Na2BiSbS4 (space group P-1) by DFT-r2SCAN → cell volume per atom 23.9 Å³ per atom
CsCl2F (space group Pnma) by DFT-r2SCAN → magnetization M 0.00 μB/atom